Simulation summary

| crystal | space group | system | method | result |
|---|---|---|---|---|
| Cl6KRbTi | F-43m | +0.5% axial strain in the [001] direction | PBEsol | calculated density 2.711 g/cm^3; mean nearest-neighbour (NN) spacing 2.586 Å; shortest Ti nearest-neighbour distance 2.334 Å; longest Ti–neighbour distance in the first coordination sphere 2.337 Å; strain averaged over the two transverse directions -0.158 % |
| N2NbTa | Pm | +2% [100] uniaxial strain, lateral dimensions fixed | r2SCAN | N(E) within ~0.4 eV of E_F 0.122 states/eV per atom; E_strain 7.177 meV atom⁻¹; axial stress under uniaxial loading (tensile positive) 10.24 GPa |